Computed values

## Y2Zr2O7 (Fd-3m)
r2SCAN results
net magnetic moment: 0.00 μB/atom

## tetragonal Cd₂V₂O₇ (cadmium pyrovanadate) (I4₁md), (301) face
r2SCAN+U results
remark: may be polar
surface energy: 0.92 J/m2

## monoclinic Ca₉Lu₂O₁₂ (C2/m)
HSE06 results
calculated band gap: 5.24 eV

## Zr15Zn2AlSb2 (R-3m)
r2SCAN+rVV10 results
mean energy of a set of vacancies: 1.72 eV

## Mg8PtCd7Sn16P32 (P-4)
HSEsol results
calculated band gap: 0.61 eV

## monoclinic Ba₃PtZrSe₂S₄ (P2₁/c)
HSE06 results
calculated band gap: 2.48 eV

## Ga2SbSe2 (R-3m)
r2SCAN+D4 results
bulk modulus: 26 GPa

## monoclinic KPtGa₂(101̄) surface (P2₁/c)
r2SCAN+rVV10 results
surface energy: 0.66 J/m2